PBEsol gives LaPtRhGe₂ (P4/nmm) a second-order elastic constant C33 of 189.8 GPa, a second-order elastic constant C44 of 66.21 GPa, a polycrystalline Poisson's ratio ν (Hill average) of 0.330, a polycrystalline P-wave velocity of 4.581 km s⁻¹, a polycrystalline shear wave velocity of 2.305 km s⁻¹ and a θ_D from elastic constants of 290.5 K.
PBEsol+DMFT gives HoRu₂Si₂ (I4/mmm) a maximum dynamically screened moment of a d shell in the paramagnetic state of 0.053 μB, an instantaneous d-shell moment (maximum over sites) of 1.420 μB and a quasiparticle mass enhancement of 1.074.